Calculated properties

rev-vdW-DF2 predicts that Nb-doped Pt(111) (one substitutional dopant, site 4.6 Å below the surface) has a height of Nb above the clean surface's top atoms of -4.54 Å, a displacement of Nb from the lattice site of 0.03 Å, a distance from Nb to the nearest Pt of 2.74 Å, a Bader charge of Nb of 1.64 e and a largest displacement of a host atom of 0.04 Å.